{"compound": "Co(CO)₂/CoSi₂(110) with mixed Co/Si termination", "method": "rev-vdW-DF2", "remark": "some starts fell apart, so it may be short-lived", "shortest interfacial Co–Si bond, adsorbate Co to surface Si [Å]": 2.21, "shortest bond from adsorbate Co to surface Co [Å]": 2.47, "d_Co–C of the adsorbed species [Å]": 1.77, "d_C–O of the adsorbed species [Å]": 1.16}